DFT results

| Crystal | Case | Theory | Remark | Thermochemical threshold energy at 0 K [eV] |
|---|---|---|---|---|
| gas-phase DEA pathway of TaF₅(PH₃) with TaF₅⁻ as the ionic fragment and PH₃ as the neutral fragment | - | ωB97M-V//ωB97X-D3(BJ) | not checked against measurements | -0.64 |
| appearance of O⁺ from gaseous CHF₂O under electron impact (co-products: CHF₂ + 2 e⁻) | parent molecule: difluoromethoxy radical | PBE0-D3(BJ)//ωB97X-D3(BJ) | not checked against measurements | 18.09 |